Computed values

## CHC(O)CHCO adsorbed on the Co(0001) surface
rev-vdW-DF2 results
shortest bond from adsorbate C to surface Co: 1.93 Å
shortest bond from adsorbate O to surface Co: 1.96 Å
longest C-H bond length within the adsorbate: 1.12 Å
longest C-C bond length within the adsorbate: 1.47 Å
longest C-O bond length within the adsorbate: 1.36 Å

## CH3C(N)NH2* on Al/Co-terminated CoAl(110)
rev-vdW-DF2 results
shortest bond from adsorbate C to surface Co: 2.04 Å
shortest bond from adsorbate N to surface Al: 1.88 Å
shortest bond from adsorbate N to surface Co: 1.91 Å
longest C-H bond length within the adsorbate: 1.11 Å
C-C bond length within the adsorbate: 1.51 Å
longest C-N bond length within the adsorbate: 1.48 Å